{"compound": "CoPdNi4Si12", "space_group": "Cmmm, no. 65", "method": "r2SCAN", "remark": "doubtful", "energy of mixing from CoNi2Si6 and PdNi2Si6 in the I4/mmm structure [meV/atom]": 8.308}